Simulation summary

- Co1 Fe1 Sc1 Si2 [I$\bar{4}$m2], Mn$_{\mathrm{Fe}}$, sublattice concentration 1/5: DFT-LDA (remark: doubtful: it includes the strain energy of another functional's geometry) energy of substitution 0.90 eV
- Cr1 Mn2 Si1 [P4/mmm]: r2SCAN meta-GGA D(E) averaged from about 0.4 eV below to about 0.4 eV above E$_F$ 0.636 states/eV per atom
- Ga5 In1 Sr5 [P$\bar{6}$m2], Vac$_{\mathrm{Sr}}^{0}$ (14-fold site), 33-atom host supercell, chemical potentials taken from the elemental phases: GGA-PBEsol defect formation energy 1.23 eV
- Rh2 Sc1 Si1 [I4/mmm]: r2SCAN+SOC D(E) averaged from about 0.4 eV below to about 0.4 eV above E$_F$ 0.312 states/eV per atom
- Au1 Pd2 Sb1 Sn1 [P3m1], Vac$_{\mathrm{Sb}}^{0}$, 30-atom host supercell, chemical potentials taken from the elemental phases: r2SCAN meta-GGA defect formation energy 1.10 eV
- In2 Sb1 Se1(110) surface [P4/mmm], film thickness 8.9 Å: BEEF-vdW (remark: doubtful) D(E) averaged from about 0.2 eV below to about 0.2 eV above E$_F$ 0.263 states/eV per atom
- In5GaP2Sb4 [Pmm2], Mg substituting for In (site 4 of 5), 1 in 10: HSE12 (remark: doubtful: the cell isn't fully relaxed) calculated largest E$_g$ near the Fermi energy 0.344 eV, calculated occupied-unoccupied gap 0.000 eV, net μ$_{spin}$ per cell 0.250 Bohr magnetons, highest spin moment of any atom 0.100 Bohr magnetons
- Al3 Au2 Ni1 Sc2 Zr1(010) surface [Amm2], film thickness 6.2 Å: GGA-PBEsol vacuum work function 3.69 eV
- Bi2 Hf1 Mg1 Ni2 [I$\bar{4}$2d]: PET-OMat-S+D3(BJ) (machine-learned potential) E$_{form}$ -0.33 eV/atom
- Ge2 In3 La3 Ni1(10$\bar{1}$0) surface [P$\bar{6}$2m], film thickness 6.5 Å: optPBE-vdW D(E) averaged from about 0.2 eV below to about 0.2 eV above E$_F$ 0.568 states/eV per atom
- MgFe4Rh5 [P4/mmm], (110) surface, 6.3 Å film: DFT-LDA magnetic moment 1.64 μB/atom
- In3Se4 [R-3m], Mn substituting for In (3-fold site), 1 in 12: r2SCAN+D3(BJ) D(E) averaged from about 0.4 eV below to about 0.4 eV above E$_F$ 0.135 states/eV per atom, spin polarization near the Fermi level -2.43 %, net μ$_{spin}$ per cell 4.95 Bohr magnetons, highest spin moment of any atom 4.428 Bohr magnetons
- Fe1 Ga1 Rh1 Ru1(110) surface [F$\bar{4}$3m], film thickness 4.2 Å: GGA-PBEsol magnetic moment 0.85 μB/atom
- Ba4 Br4 Ge1(010) surface [C2/m], film thickness 9.5 Å: HSE06 hybrid DFT valence band maximum below the vacuum level 2.61 eV
- Ru4 V5 W1(110) surface [P4/mmm], film thickness 6.3 Å: HSE06 hybrid DFT D(E) averaged from about 0.2 eV below to about 0.2 eV above E$_F$ 0.581 states/eV per atom
- Zr2CuTe4 [Fd-3m], neutral Zr-on-Cu antisite, 28-atom cell: r2SCAN+SOC D(E) averaged from about 0.4 eV below to about 0.4 eV above E$_F$ 0.643 states/eV per atom